Simulation summary

compound, symmetry, case, functional, remark, result
Y2ZnSnN4, Pm, -, PBEsol, without LO-TO splitting, top optical phonon 604 cm⁻¹
Be2Sn2PAs3, C2, "biaxially strained by +3% in the (001) plane, cell otherwise fixed", r2SCAN, -, "energy relative to the unstrained cell 19.59 meV/atom; mean in-plane stress, positive in tension 4.532 GPa"
Ta2V2WFe, P4mm, -, PBEsol, -, energy of formation -0.08 eV per atom
InAlBi2, Pmmn, at the lattice parameters of InAlSb2, LDA, -, density of states within about 0.2 eV of the Fermi level 0.384 states/eV per atom
Ca2HgNP, P4/mmm, -, TM, -, energy of formation -0.58 eV per atom
Ta3TiC2, P-3m1, -, optB88-vdW, doubtful: it includes the strain energy of another functional's geometry, energy of formation -0.66 eV per atom
Nb3N2, R-3c, -, rSCAN, -, energy of formation -1.19 eV per atom
MgCd3O4, P-43m, +1.5% uniaxial strain parallel to [110], HSE06, -, density 5.846 g/cm³; mean distance to the nearest neighbour 2.067 Å; shortest distance from O to its first shell of neighbours 1.988 Å; longest distance from O to its first shell of neighbours 2.199 Å; mean transverse strain -0.593 %